Calculated properties

Task: estimate the PBEsol result for a neutral O vacancy in Ba2LaTaO6 [R-3] (30-atom cell).
Answer: average nearest-neighbor outward relaxation at the defect site 0.029 Å and largest atomic shift in the host crystal 0.135 Å

Task: estimate the rVV10 result for a neutral Se vacancy (VSe) (6-fold site) in GeSb2Se2Te2 [#160] (supercell of 28 atoms).
Answer: average nearest-neighbor outward relaxation at the defect site -0.067 Å and largest atomic shift in the host crystal 0.127 Å

Q: What does PBE give for a neutral Sc vacancy (site 1 of 2) in Sc3In2N5 [C2/m] (30-atom cell)?
A: The average nearest-neighbor outward relaxation at the defect site is 0.170 Å and the largest atomic shift in the host crystal is 0.184 Å.

Q: What does r²SCAN give for a neutral N vacancy (VN) in Nb2CN [#166] (supercell of 28 atoms)?
A: The average nearest-neighbor outward relaxation at the defect site is 0.020 Å and the largest atomic shift in the host crystal is 0.069 Å.